{"compound": "gallium telluride (GaTe)", "space_group": "R3m", "system": "nanosheet, 1 monolayer", "method": "LDA", "orientationally averaged effective hole mass (harmonic average) [m_e]": 2.271}
{"compound": "tantalum carbide (TaC)", "space_group": "P6₃mc", "system": "(112̄0) surface, 8.6 Å thick film", "method": "PBE", "vacuum work function [eV]": 4.32, "experimental value": "TaC (Fm-3m): work function 3.7 eV (approximate, in vacuum)"}
{"compound": "Ge₂BiSbTe₅", "space_group": "Cm", "system": "(010) surface, 12.1 Å thick film", "method": "r2SCAN", "computed band gap [eV]": 0.76}
{"compound": "GeSe", "system": "sheet", "method": "HSE06", "EA [eV]": 3.25}